First-principles data

r²SCAN+rVV10 run on polar orthorhombic (Pca21) Hf0.5Zr0.5O2 with Gd on 6.25% of the cation sites and compensating vacancies on 1.56% of the O sites, (111) film, in-plane biaxial strain -2%, a single quasi-random Hf15Zr15Gd2O63 configuration finished: CN_eff(Gd) = 6.4, mean bond length around Gd = 2.278 angstrom, CN_eff(Hf) = 6.7, mean bond length around Hf = 2.117 angstrom, CN_eff(Zr) = 6.6, mean bond length around Zr = 2.128 angstrom
r²SCAN+rVV10 run on t-phase Hf0.5Zr0.5O2 (P42/nmc) with 12.5% Gd (cation-site basis) and 3.12% compensating O vacancies (O-site basis), in-plane lattice fixed to the polar phase's (001) plane at 0% biaxial strain, most stable orientation of this phase, one Hf14Zr14Gd4O62 special quasirandom structure (remark: the tetragonal cell is distorted, and is tetragonal only on average) finished: CN_eff(Gd) = 7.4, mean bond length around Gd = 2.354 angstrom, CN_eff(Hf) = 6.6, mean bond length around Hf = 2.135 angstrom, CN_eff(Zr) = 6.8, mean bond length around Zr = 2.166 angstrom
r²SCAN+rVV10 run on t-phase Hf0.5Zr0.5O2 (P42/nmc) with 6.25% Gd (cation-site basis) and 1.56% compensating O vacancies (O-site basis), σ = 0, single SQS configuration, Hf15Zr15Gd2O63 finished: CN_eff(Gd) = 7.8, mean bond length around Gd = 2.352 angstrom, CN_eff(Hf) = 6.4, mean bond length around Hf = 2.124 angstrom, CN_eff(Zr) = 6.9, mean bond length around Zr = 2.163 angstrom
r²SCAN+rVV10 run on (Gd,Ce):Hf0.5Zr0.5O2, tetragonal P42/nmc, 6.25% Gd plus 3.12% Ce cation-site substitution with compensating vacancies on 1.56% of O sites, σ = 0, single SQS configuration, Zr15Hf14Gd2CeO63 finished: CN_eff(Gd) = 7.8, mean bond length around Gd = 2.347 angstrom, CN_eff(Hf) = 6.4, mean bond length around Hf = 2.128 angstrom, CN_eff(Zr) = 6.9, mean bond length around Zr = 2.162 angstrom